Calculated properties

an O vacancy near the interface of amorphous Al2O3 on amorphous SiO2, 0.5 Å into the amorphous SiO2 from interface 1 by HISS (remark: one site in one model; shallow levels aren't counted; the defect moves or rebonds away from this site; includes a wider rearrangement of the stack) => q(EF = E_VBM), a-Al2O3 2 e, stable charge q with the Fermi energy at the amorphous Al2O3 conduction-band edge -2 e